Computed values

With HSE06-D3(BJ)//r2SCAN+rVV10, we obtain for the etch step (*Si)(*SiH)SiCl2 + HCl(g) → (*Si)SiCl3 + *SiH2 (HCl breaking the Si-Si chain bond; once the site has reacted with 1 HCl) on H-terminated Si(110) (one H per surface Si atom) (cell area 1.25 nm²) (remark: r2SCAN+rVV10 missed its lab check on barriers) an activation energy E_a with respect to the adsorbed reactant state of 1.75 eV, a ΔE‡ measured from the separated reactants of 1.53 eV and a reverse activation energy of 1.09 eV. Calculations on the reaction O-H* + GeCl4 → O-GeCl3* + HCl (first ligand exchange) on α-cristobalite SiO2(101) with 4.9 single silanols per nm² (1.63 nm² cell) with rev-vdW-DF2//r2SCAN+rVV10 (remark: r2SCAN+rVV10 missed its lab check on barriers; a higher saddle may lie on the way) yield a reaction barrier with respect to the adsorbed initial state of 0.80 eV, an E(TS) − E(separated reactants) of 0.40 eV, a back-reaction barrier from the surface-bound products of 0.71 eV and a maximum rise in energy from any state to a later one on the full reaction and desorption profile of 0.80 eV. Calculations on the reaction N-H* + Hf(OtBu)4 → N-Hf(OtBu)3* + tBuOH (Hf(OtBu)4 = tetrakis(tert-butoxo)hafnium) on NH2/NH-terminated amorphous Si3N4 (4.3 NH2/nm², 4.3 NH/nm²) (surface cell area 2.33 nm²) with r2SCAN+rVV10 (remark: this method missed its lab check on barriers; its edge-sharing tetrahedra may be unusually reactive; one patch of a glass that a learned potential made; the slab has a lower form) yield a reaction barrier from the adsorbed state of 0.52 eV and a transition-state energy referenced to the reactants at infinite separation of -0.98 eV. With rev-vdW-DF2//r2SCAN+rVV10, we obtain for the ligand transfer Cl* + Hhfac → hfac* + HCl, which hands hfac to a top Hf atom (originally bonded to 4 O and 3 Cl) on chlorinated monoclinic HfO2(-111), with 9.2 Cl per nm² (1.31 nm² cell) (remark: r2SCAN+rVV10 missed its lab check on barriers; a lower path may exist; includes the strain of a crowded layer; the saddle may be that of another motion) an energy barrier from the adsorbed state of 1.31 eV, an energy of the TS referenced to the separated reactants of 0.86 eV and an effective activation energy E_a,eff (largest uphill climb from any state to a later one, desorption included) of 1.31 eV. With ωB97M-V//r2SCAN+rVV10, we obtain for the reaction O-H* + HBpin → O-B(pin)* + H2 (HBpin = pinacolborane) on a-Al2O3 with an OH site density of 7.2 sites/nm² (surface cell area 1.11 nm²) (remark: r2SCAN+rVV10 missed its lab check on barriers; a higher saddle may lie on the way; includes a surface proton's move; one patch of a glass that a learned potential made; other bonds change too; the slab has a lower form) a reaction barrier from the adsorbed state of 1.06 eV. Calculations on the etch step (*Ge)(*GeH)(*Si)Si(OH) + H2O(g) → (*GeH)(*Si)Si(OH)2 + *GeH (H2O breaking the Si-Ge back bond) on (OH + H)/Si0.5Ge0.5(100) (one Si–OH and one Ge–H per dimer, alternate sides of the row) (Si site, nearest neighbors before the step: O 1.66 Å, Si 2.36 Å, Ge 2.39 Å, Ge 2.47 Å, bond broken: 2.39 Å, cell area: 1.22 nm²) with HSE06-D3(BJ)//r2SCAN+rVV10 with a ωB97M-V cluster correction (remark: r2SCAN+rVV10 missed its lab check on barriers; one random arrangement of the alloy) yield an activation energy E_a with respect to the adsorbed reactant state of 1.60 eV, a ΔE‡ measured from the separated reactants of 0.97 eV and a reverse activation energy of 1.27 eV. Calculations on the reaction Br* + H* → HBr(g) (recombinative desorption) at an atom of a step's edge and the lower terrace's nearest (Si-Br and C-H) on stepped (000-1) surface of 4H-SiC (bilayer step height), all other surface sites capped by H (2.62 nm² supercell) with RPBE//r2SCAN+rVV10 (remark: r2SCAN+rVV10 missed its lab check on barriers; a spin crossing wasn't calculated) yield a forward reaction barrier, E_a,fwd of 3.74 eV.